[PET-OMat-S (machine-learned potential)] TaNbC2 [P4/mmm], +1.5% uniaxial strain along [110], other dimensions held (remark: without LO-TO splitting): highest optical phonon frequency at Γ = 567 1/cm
[DFT-LDA] MoWN2Br2 [P-6m2]: density of states N(E) averaged over approximately EF ± 0.2 eV = 0.751 states/eV per atom